{"compound": "Y3Ni2Au", "space_group": "P4/mmm", "method": "r2SCAN meta-GGA", "lightness in the CIE L*a*b* color space": 70, "a* coordinate in CIELAB color space": 2, "CIE b*": 4, "CIELAB chroma C*": 5}
{"compound": "Zr2Ag", "space_group": "C2/m", "method": "r2SCAN meta-GGA", "lightness in the CIE L*a*b* color space": 81, "a* coordinate in CIELAB color space": 0.00, "CIE b*": 1, "CIELAB chroma C*": 1}
{"compound": "Ca2PtAu3Al4", "space_group": "P-4m2", "method": "r2SCAN meta-GGA", "lightness in the CIE L*a*b* color space": 85, "a* coordinate in CIELAB color space": 2, "CIE b*": 1, "CIELAB chroma C*": 2}
{"compound": "ScZrFeCu", "space_group": "F-43m", "method": "r2SCAN meta-GGA", "lightness in the CIE L*a*b* color space": 74, "a* coordinate in CIELAB color space": 6, "CIE b*": 6, "CIELAB chroma C*": 9}
{"compound": "FePd6Ag", "space_group": "P4/mmm", "method": "r2SCAN meta-GGA", "lightness in the CIE L*a*b* color space": 86, "a* coordinate in CIELAB color space": -1, "CIE b*": 3, "CIELAB chroma C*": 3}
{"compound": "Ta4BTe8", "space_group": "Pbam", "method": "r2SCAN+rVV10", "lightness in the CIE L*a*b* color space": 69, "a* coordinate in CIELAB color space": -1, "CIE b*": -2, "CIELAB chroma C*": 2}
{"compound": "Ni6Zn5Si", "space_group": "Immm", "method": "r2SCAN meta-GGA", "lightness in the CIE L*a*b* color space": 79, "a* coordinate in CIELAB color space": 0.00, "CIE b*": 14, "CIELAB chroma C*": 14}
{"compound": "Sr3Pd2Ag4", "space_group": "C2/m", "method": "r2SCAN meta-GGA", "lightness in the CIE L*a*b* color space": 79, "a* coordinate in CIELAB color space": -1, "CIE b*": 7, "CIELAB chroma C*": 7}
{"compound": "CrPdPt2", "space_group": "P4/mmm", "method": "r2SCAN meta-GGA", "lightness in the CIE L*a*b* color space": 83, "a* coordinate in CIELAB color space": -1, "CIE b*": 3, "CIELAB chroma C*": 3}
{"compound": "D022 VAl3", "method": "r2SCAN meta-GGA", "lightness in the CIE L*a*b* color space": 80, "a* coordinate in CIELAB color space": -3, "CIE b*": 0.00, "CIELAB chroma C*": 3}
{"compound": "BaRh4Sb12", "space_group": "Im-3", "method": "r2SCAN+rVV10", "lightness in the CIE L*a*b* color space": 79, "a* coordinate in CIELAB color space": 2, "CIE b*": -3, "CIELAB chroma C*": 4}
{"compound": "Ba3Pt4Zn2In2", "space_group": "P-3m1", "method": "r2SCAN meta-GGA", "lightness in the CIE L*a*b* color space": 79, "a* coordinate in CIELAB color space": 0.00, "CIE b*": 9, "CIELAB chroma C*": 9}
{"compound": "Ba2MgRuO6", "space_group": "Fm-3m", "method": "r2SCAN meta-GGA", "lightness in the CIE L*a*b* color space": 61, "a* coordinate in CIELAB color space": 6, "CIE b*": 2, "CIELAB chroma C*": 6}
{"compound": "Sc6MnAl2", "space_group": "P-62m", "method": "r2SCAN meta-GGA", "lightness in the CIE L*a*b* color space": 74, "a* coordinate in CIELAB color space": 1, "CIE b*": 0.00, "CIELAB chroma C*": 1}
{"compound": "Y2B3C2", "space_group": "Cmmm", "method": "r2SCAN meta-GGA", "lightness in the CIE L*a*b* color space": 63, "a* coordinate in CIELAB color space": 6, "CIE b*": 4, "CIELAB chroma C*": 7}
{"compound": "Sc2Co2Si", "space_group": "Immm", "method": "r2SCAN meta-GGA", "lightness in the CIE L*a*b* color space": 78, "a* coordinate in CIELAB color space": 0.00, "CIE b*": 3, "CIELAB chroma C*": 3}
{"compound": "CaAu8In3", "space_group": "R3m", "method": "r2SCAN meta-GGA", "lightness in the CIE L*a*b* color space": 82, "a* coordinate in CIELAB color space": 4, "CIE b*": 3, "CIELAB chroma C*": 5}
{"compound": "Tb2Cu2In", "space_group": "P4/mbm", "method": "r2SCAN meta-GGA", "lightness in the CIE L*a*b* color space": 74, "a* coordinate in CIELAB color space": 5, "CIE b*": 0.00, "CIELAB chroma C*": 5}
{"compound": "YPdZnGe2", "space_group": "I-4m2", "method": "r2SCAN meta-GGA", "lightness in the CIE L*a*b* color space": 75, "a* coordinate in CIELAB color space": 5, "CIE b*": -1, "CIELAB chroma C*": 5}
{"compound": "Ba3Au2Bi4", "space_group": "C2/m", "method": "r2SCAN+rVV10", "lightness in the CIE L*a*b* color space": 75, "a* coordinate in CIELAB color space": -2, "CIE b*": 4, "CIELAB chroma C*": 4}
{"compound": "Ti4CuSnC2", "space_group": "P-6m2", "method": "r2SCAN meta-GGA", "lightness in the CIE L*a*b* color space": 74, "a* coordinate in CIELAB color space": 3, "CIE b*": 0.00, "CIELAB chroma C*": 4}
{"compound": "TiTaGaC", "space_group": "P6_3mc", "method": "r2SCAN meta-GGA", "lightness in the CIE L*a*b* color space": 74, "a* coordinate in CIELAB color space": 4, "CIE b*": -2, "CIELAB chroma C*": 4}
{"compound": "Sc6Sb5Se", "space_group": "C2/m", "method": "r2SCAN meta-GGA", "lightness in the CIE L*a*b* color space": 71, "a* coordinate in CIELAB color space": 1, "CIE b*": 0.00, "CIELAB chroma C*": 1}
{"compound": "LaAu2Zn5", "space_group": "Immm", "method": "r2SCAN meta-GGA", "lightness in the CIE L*a*b* color space": 87, "a* coordinate in CIELAB color space": -2, "CIE b*": 5, "CIELAB chroma C*": 5}